## bare NiSi(010), in the setting Pnma, whose b is the shortest axis, surface Ni atom (bonded to 4 Si, and to I and Hf of the adsorbate; 0.3 Å above the adsorbate-free surface's top heavy atom) beside intact adsorbed HfI4, coverage 0.89 per nm²
PBEsol ΔSCF on r2SCAN+rVV10 geometries results
remark: its lab check passed, but had no case like this; the thin slab distorts; the surface is metastable, as it has a lower form; partly dissociated, with a bond stretched by over 18%; its calibration, in a metal, may not carry over; at best metastable, as a reacted form is lower
Ni 2p3/2 BE (vs. E_F, one-point calibration to experiment): 853.06 eV